{"formula": "monoclinic gallium oxide", "case": "As substitutional on Ga, octahedral Ga site, neutral charge state, defect concentration 1 × 10²⁰ cm⁻³", "xc": "PBEsol (partly with r2SCAN force constants) + T-matrix and Boltzmann transport", "remark": "the same calculation in r2SCAN missed its lab check", "mean phonon-defect scattering rate τ⁻¹ at a frequency of 1.5 THz [ns⁻¹]": 1.1, "mean phonon-defect scattering rate τ⁻¹ at a frequency of 2 THz [ns⁻¹]": 4.9, "mean phonon-defect scattering rate τ⁻¹ at a frequency of 3 THz [ns⁻¹]": 41, "mean phonon-defect scattering rate τ⁻¹ at a frequency of 4 THz [ns⁻¹]": 50, "mean phonon-defect scattering rate τ⁻¹ at a frequency of 6 THz [ns⁻¹]": 40}
{"formula": "cubic molybdenum (Mo)", "sg": "Im3̄m, No. 229", "case": "Al_Mo-C_i pair, supercell, N_sites = 108", "xc": "PBEsol on rescaled r2SCAN geometries", "remark": "not checked against measurements; the interaction reaches far, so further shells and periodic images may matter; only an order of magnitude, with no vibrational entropy", "base-10 logarithm of the mass-action constant for pair formation at 100 °C (dilute solution, concentrations per host atom)": 5.8, "base-10 logarithm of the mass-action constant for pair formation at 400 °C (dilute solution, concentrations per host atom)": 3.4}
{"formula": "gaseous SiO", "case": "name: silicon monoxide", "xc": "ωB97M-V without VV10//ωB97X-D3(BJ)", "permanent dipole moment [D]": 3.36}
{"formula": "4H-silicon carbide", "case": "carbon divacancy, 4H polytype, charge +2, on the C site with 4 Si at 1.89 Å and the C site with 4 Si at 1.88 to 1.90 Å, atom: Si with 3 C at 1.84 to 1.87 Å, 2.0 Å from the defect", "xc": "PBEsol ΔSCF on r2SCAN geometries", "remark": "such values missed their lab check; the frozen core may make Si's shifts 10 to 20% too large", "Si 2p core-level shift relative to the same site in the perfect crystal [eV]": 0.78, "Si 2p core-level shift with respect to the site-averaged pristine bulk value [eV]": 0.81}
{"formula": "Rh", "sg": "Fm-3m", "case": "free-standing 0.81 nm diameter [110] nanowire, 10 atoms per repeat", "xc": "PBEsol on rescaled r2SCAN geometries", "remark": "not checked against measurements", "energy per atom relative to the bulk crystal at 0 K [eV per atom]": 1.227, "excess energy per unit nominal surface area at 0 K [J m⁻²]": 2.92}
{"formula": "amorphous SiO2 with 2.1 OSiMe3 and 2.1 OH per nm²", "case": "surface C atom (bonded to 3 H and Si; 0.3 Å below the surface's top heavy atom; one of 9 alike)", "xc": "r2SCAN on r2SCAN+rVV10 geometries", "remark": "one small patch, and a learned potential made the glass; the surface is metastable, as it has a lower form", "Bader charge on C in the ground state [e]": -0.73, "Bader atomic charge q(C) in the core-hole final state, hole charge counted [e]": -1.40, "peak-to-peak variation of the initial-state carbon 1s shift among like atoms [eV]": 0.21}
{"formula": "amorphous In-Ga-Zn-O (In:Ga:Zn = 2:1:2)", "case": "In atom (bonded to 5 O; 3.38 Å from the defect) at interstitial H (charge -1; as H on metal; nearest metals In at 1.8 Å, Zn at 1.8 Å, In at 3.0 Å, Zn at 3.1 Å and Zn at 3.2 Å)", "xc": "r2SCAN", "remark": "such values missed their lab check, which had only other elements; a learned potential made the glass; usually not the lowest form at this charge", "QCC C_Q for In-115 [MHz]": -175, "η_Q": 0.77}
{"formula": "gas-phase ion-pair formation e⁻ + MoO2Cl2(NMe3) → MoOCl2(NMe3)⁺ + O⁻ + e⁻", "xc": "B2GP-PLYP-D3(BJ)//ωB97X-D3(BJ)", "remark": "not checked against measurements", "minimum energy thermochemically required for the reaction at 0 K [eV]": 11.44}
{"formula": "isolated Mg⁰–Ar⁰ atom pair", "case": "lowest-energy state found, with respect to the isolated atoms", "xc": "scalar-relativistic CCSD(T)", "remark": "not checked against measurements", "interatomic potential at 2.6 Å [eV]": 0.528, "interatomic potential at 2.8 Å [eV]": 0.338, "interatomic potential at 3 Å [eV]": 0.209, "interatomic potential at 3.25 Å [eV]": 0.108, "interatomic potential at 3.5 Å [eV]": 0.049, "interatomic potential at 3.75 Å [eV]": 0.017}
{"formula": "substitutional H on the O site in the Mo(110)/m-HfO₂(010)/Mo(110) metal–insulator–metal stack", "case": "1.8 Å from the outermost atomic plane of the electrode at interface 1, coordinated by 2 Hf and 2 Mo, 9.4×10¹³ cm⁻²", "xc": "PBEsol", "remark": "one site in one model; the defect moves or rebonds away from this site; not checked against measurements", "formation energy with E_F at the electrode Fermi level, relative to H₂ and O₂ molecules [eV]": 3.76}
{"formula": "a-SiC:H with 42 at.% H (modeled as Si₄₀C₄₄H₆₀)", "case": "one CO2 molecule", "xc": "transition-state theory on r2SCAN+rVV10", "remark": "not checked against measurements; the glass is a bond-switching model; for the intact gas, which may also react with the glass; uncertain by an order of magnitude or more; a real film may be far more permeable; in some cells the barrier is only a lower bound for its path", "log10 permeability in mol/(m s Pa) at 25 °C (dilute-gas limit, median of 5 cells)": -46.0, "log10 permeability in mol/(m s Pa) at 200 °C (dilute-gas limit, median of 5 cells)": -34.9, "log10 permeability in mol/(m s Pa) at 400 °C (dilute-gas limit, median of 5 cells)": -29.2}
{"formula": "hexagonal tungsten carbide (WC)", "sg": "P6̄m2, No. 187", "case": "randomly distributed substitutional Cl on C sites, mean over directions with stationary atoms, defect-to-lattice-site ratio 2.9:100, or 6% of the carbon positions", "xc": "LDA + Kubo-Greenwood on PBEsol geometries", "remark": "not checked against measurements; over 15% unsure, as the sampled cells differ; the extrapolation to zero broadening is over 20% unsure; the cells have too few levels near the Fermi level for a sure extrapolation", "residual (zero-temperature) resistivity [uOhm cm]": 59.6, "residual resistivity per unit defect concentration [μΩ cm per % of sites]": 20}
{"formula": "Si₀.₅Ge₀.₅(100)(2×1) with one F per dimer atom", "case": "etch step (*Ge)SiF3 + H(g) → *Ge• + SiHF3(g) (H• breaking the last Si-Ge back bond, from the Si side; once the site has reacted with 2 F2), Si site with initial d(Si–F) = 1.56, 1.59, 1.59 Å and d(Si–Ge) = 2.36 Å, 1.22 nm² supercell", "xc": "HSE06-D3(BJ)//r2SCAN+rVV10", "remark": "not checked against measurements; one random arrangement of the alloy", "ΔE_ads before reaction (negative if bound) [eV]": -0.03, "ΔE_r from isolated reactants to desorbed products [eV]": -1.59}
{"formula": "outward diffusion of O at the stepped Ir(211) surface", "case": "the most weakly bound atom of an adsorbed layer of 9.6 O atoms/nm² (7 per cell), with the others left on the surface, from its most stable site up to 2.15 Å deep to that on the surface", "xc": "rev-vdW-DF2", "remark": "not checked against measurements; metastable, as a structure with another adatom moved lies lower; the saddle leads to a state with another adatom moved", "overall electronic energy barrier (w/o ZPVE) [eV]": 0.07}
{"formula": "amorphous Si₃N₄ with 4.3 NH₂ and 4.3 NH per 100 Å² of surface", "case": "p-toluidine adsorbed, at a gas pressure of 10 Pa, in a 1.16 nm² simulation cell", "xc": "transition-state theory on rev-vdW-DF2//r2SCAN+rVV10", "remark": "not checked against measurements; one patch of a glass that a learned potential made; the slab has a lower form", "log10(θ) at adsorption-desorption equilibrium for the intact molecule, 250 °C, reactions ignored": -6.8}
{"formula": "Si₄₄N₆₂H₂₆ model of a-SiN:H with 20% hydrogen content", "case": "reaction Si-N + H2S → Si-SH + H-N of one molecule with one Si-N bond, reactant complex, one representative bond of original length 1.75 Å between the attacked Si (bound to 4 N) and the leaving N (bound to 3 Si, at 112° and 124° to the bond)", "xc": "r2SCAN+rVV10", "remark": "the glass is a bond-switching model", "d(Si–N) between the attacked and leaving atoms [angstrom]": 1.75, "Si···S separation of the attacked centre and the guest molecule's S [angstrom]": 6.69, "distance between the S of the molecule and the transferred H [angstrom]": 1.34, "distance between the leaving-group nitrogen and the transferring hydrogen [angstrom]": 6.87}